## GaAl3N3P in No. 38
vdW-DF2 results
volume: 13.6 Å³ per atom

## InAl3Ga2N6 in Cm, +3% biaxial strain in the (001) plane
r²SCAN results
remark: without LO-TO splitting
highest zone-center phonon: 708 cm⁻¹

## Bi2Te5 in No. 12
r²SCAN+D3(BJ) results
remark: without LO-TO splitting
highest zone-center phonon: 152 cm⁻¹

## TlGaSSe in No. 12
DFT-LDA results
remark: doubtful: the gap is so narrow that the bands may be inverted
hole mass (harmonic mean over directions): 0.300 m_e